Simulation summary

| Compound | Space group | Case | Theory | Remark | Result |
|---|---|---|---|---|---|
| Mg4SSeTe2 | No. 99 | - | LDA | doubtful: it includes the strain energy of another functional's geometry | energy relative to the P4/mmm order -33.12 meV/atom |
| WSeTe | No. 187 | - | PBE+D3(BJ) | - | calculated band gap 0.7 eV |
| HgZnTe2 | No. 115 | +3% (110) biaxial strain | PBE | - | energy relative to the unstrained cell 7.541 meV/atom; mean in-plane stress, positive in tension 1.244 GPa |
| SnSi3O8 | No. 5 | +3% (001) biaxial strain | PBEsol | - | energy relative to the unstrained cell 1.585 meV/atom; mean in-plane stress, positive in tension 0.755 GPa |
| CoNiB2 | Amm2 | -1.5% biaxial strain in the (001) plane | PBEsol | doubtful | mean in-plane stress, positive in tension -7.552 GPa |
| Ga2AlP3 | P3m1 | - | PBE | - | calculated smallest direct gap 1.757 eV |
| CoB2Si12 | Imma | - | PBE | - | formation energy 0.3 eV per atom |
| Mo2SeTe3 | Imm2 | - | optB86b-vdW | doubtful | mean electron effective mass 0.56 electron masses |
| Sr2HfZrO6 | No. 225 | - | PBE | - | hole mass (harmonic mean over directions) 1.305 m_e |
| Co3Ag | No. 47 | -1.5% (001) biaxial strain | PBEsol | - | calculated band gap 0.0 eV |
| MoCrBi4 | No. 5 | +2% strain applied along the [001] axis | PET-OMat-S (machine-learned potential) | - | energy relative to the unstrained cell 2.337 meV/atom; uniaxial stress, positive in tension 1.450 GPa |
| Zn2SeTe | No. 31 | - | SevenNet-0 (machine-learned potential) | - | lowest optical phonon at the zone centre (negative if imaginary) 40.40 cm⁻¹ |